## threefold-coordinated oxygen vacancy adjacent to Ti in HfO₂ at Δμ(O) = −4.5 eV
r2SCAN (Freysoldt) results
first-electron thermal trap depth below the CBM: 1.84 eV